Simulation summary

hexagonal La2O3 (P-3m1, #164), Al–H defect pair (Al_La–H_i), charge -1, Cs symmetry, local vibrational mode: the 3rd highest of 7 / r²SCAN / harmonic wavenumber: 803 cm-1 / harmonic wavenumber (70-site cell, one k-point): 801 cm-1 / harmonic wavenumber (¹⁸O in place of ¹⁶O at an O 1.78 Å from the defect's Al): 800 cm-1